## Ti3NbAl2C2 (P3m1)
DFT-LDA results
D_calc: 4.85 g/cm³
decomposition energy (negative if stable): -8 meV atom⁻¹
density of states at the Fermi energy: 0.35 per eV per atom